Calculated properties

| formula | space group | case | functional | remark | result |
|---|---|---|---|---|---|
| AlFeCo₂ | #225 | cobalt-site cadmium, 1 of 16 replaced | r²SCAN | - | electronic density of states near the Fermi level (within about 0.4 eV) 0.275 states/eV per atom; spin polarization around the Fermi energy 22.25 %; total magnetic moment per cell 43 μB; maximum local spin moment 3.042 μB |
| LaLiO₂ | #129 | - | HSE | - | mean atomic volume 14.4 Å³/atom |
| LaH2I | R-3m | - | rVV10 | - | calculated Eg^dir 2.628 eV |
| AgPt₄Ca | #216 | silver-site indium, 1 of 8 replaced | r2SCAN+SOC | - | ΔE_sub -0.76 eV |
| Al₂Ga₂PAs₃ | #8 | arsenic-site oxygen (site 4 of 4), 1 of 12 replaced | revM11 | doubtful: a hybrid seldom loses a moment, so this one has probably kept a false state from its start | calculated widest DOS gap near the Fermi level EF 2.005 eV; calculated E_LUMO − E_HOMO 0.000 eV; total magnetic moment per cell 0.000 μB; maximum local spin moment 0.000 μB |
| Cu₂RhMg₃ | #123 | - | r²SCAN | - | electronic density of states near the Fermi level (within about 0.2 eV) 0.316 states/eV per atom |
| In₃Se₂S₂ | #12 | (110) slab, 11.1 Å thick film | r2SCAN+rVV10 | - | work function Φ 5.17 eV |
| Cs₂SiS₃ | #12 | neutral silicon monovacancy, pure-element reservoirs, 36-atom supercell | r²SCAN | - | ΔEf 4.55 eV |
| Ag₂SbS₃ | #44 | (100) slab, 9.2 Å thick film | GGA-PBEsol | doubtful: the cells may differ in a second way, such as a distortion that only some of them made, so their differences needn't come from the stated change | surface energy γ 0.20 J/m^2 |
| Cu2Al2Se2TeS | P1 | - | PBEsol+D3(BJ) | - | orientationally averaged effective hole mass (harmonic average) 0.375 m0 |
| D03 trimanganese silicide | - | silicon-site rhodium, 25% Rh-doped | rev-vdW-DF2 | doubtful: the result may owe much to the strain of another method's geometry | electronic density of states near the Fermi level (within about 0.4 eV) 1.203 states/eV per atom; spin polarization around the Fermi energy 42.90 %; total magnetic moment per cell 1.378 μB; maximum local spin moment 2.818 μB |
| ZrTi3V8 | P3m1 | Fe substituting for V (site 1 of 4), 1 in 24 | r²SCAN | - | electronic density of states near the Fermi level (within about 0.4 eV) 1.671 states/eV per atom |
| alpha-PbO2-type germanium dioxide | - | germanium-site bismuth, 1 of 8 replaced | WC | doubtful | total magnetic moment per cell 0.265 μB; maximum local spin moment 0.058 μB |
| InAsO₄ (indium arsenate) | #141 | neutral oxygen monovacancy, supercell of 36 atoms | r²SCAN | doubtful | calculated widest DOS gap near the Fermi level EF 1.986 eV; calculated E_LUMO − E_HOMO 1.986 eV |
| PdPtLa₂ | - | (112̄0) thin film, ~8 Å thick ({110} of the parent cubic lattice), outermost La replaced by Y | HSE | - | work function Φ 3.55 eV |
| TaNb2WP4 | Pmm2 | neutral P vacancy (next to 2 Nb and 4 W), 32-atom cell | r²SCAN | - | average outward breathing displacement of the defect's nearest neighbours 0.035 Å; greatest distance moved by any host atom 0.093 Å |